PBEsol predicts that monoclinic MgSn$_{2}$Se$_{3}$ [C2/c] has an energy relative to the Immm order of 1.067 meV/atom.
HSE06 predicts that monoclinic Ba$_{6}$Au$_{3}$Sb$_{2}$As [C2/c] has an energy relative to the Immm order of -0.058 meV/atom.
r²SCAN-L gives La6HfSc2 [C2/m] (C2/m order with 67% unlike pairs) (remark: doubtful: it includes the strain energy of another functional's geometry) an energy relative to the Immm order of 1.263 meV/atom.
r2SCAN predicts that monoclinic Ca$_{2}$CdO$_{3}$ [C2/c] has an energy relative to the Immm order of 0.200 meV/atom.